Formula  Space group  Case  Method  Result
MgNi2Te3  No. 182  under biaxial strain of -0.8% in the (0001) plane  r²SCAN  density of states within about 0.4 eV of the Fermi level 0.581 states/eV per atom; energy relative to the unstrained cell 0.958 meV/atom; mean in-plane stress, positive in tension -0.846 GPa
MnNi5Cu6  No. 71  -  r²SCAN+rVV10  density of states within about 0.4 eV of the Fermi level 0.857 states/eV per atom; spin polarisation near the Fermi level -44.57 %; largest spin moment on one atom 3.850 μB
KLa2MnO5  No. 71  uud state  GGA-PBEsol  density of states within about 0.4 eV of the Fermi level 0.231 states/eV per atom; spin polarisation near the Fermi level 14.05 %; largest spin moment on one atom 3.168 μB; energy relative to the parallel start 67.39 meV per Mn atom
InPbSb  No. 8  -  GGA-PBEsol  density of states within about 0.4 eV of the Fermi level 0.485 states/eV per atom